{"compound": "tetragonal HgF", "space_group": "I4/mmm", "method": "r2SCAN+rVV10", "unit-cell edge length a [angstrom]": 3.594, "cell length c [angstrom]": 11.01, "ρ [g/cm3]": 10.25, "expt.": "a = 3.66, c = 10.9 Å (calomel type (D3_1)), density = 8.73 g/cm³ (288 K)"}
{"compound": "monoclinic HfZrS2Se2", "space_group": "C2/m", "system": "fixed HfVS2Se2 cell", "method": "PBEsol", "electronic density of states near the Fermi level (within about 0.2 eV) [states/eV per atom]": 0.086}